Computed values

ZrPCl (space group P3m1), O_Cl, 1-in-9 doping, with +2.4% equibiaxial strain parallel to (0001)
functional: optB88-vdW
remark: doubtful: it includes the strain energy of another functional's geometry
ΔE_sub: -0.39 eV

TaSiC2 (space group P63mc), Fe_Si, 1 out of 8
functional: DFT (LDA)
remark: doubtful: it includes the strain energy of another functional's geometry
ΔE_sub: 1.62 eV

Sm-type lithium, Cd_Li (site 1 of 2), 1 out of 48
functional: DFT-PBEsol
ΔE_sub: -0.69 eV

InAlO3 (space group R32), Pb_In, 1 out of 8
functional: DFT-PBEsol
ΔE_sub: 2.76 eV